According to r²SCAN on HSE06 geometries, the Zr_Hf-Sc_Hf associate in o-HfO2 [Pca21] (charge 0, spin 1/2, about C1 symmetry) (remark: the electron may be partly the host's own) has a net spin on all the Hf atoms of -0.03 electrons, a net spin on all the O atoms of 1.04 electrons, a net spin on all the Sc atoms of -0.01 electrons and a net spin on all the Zr atoms of 0.00 electrons.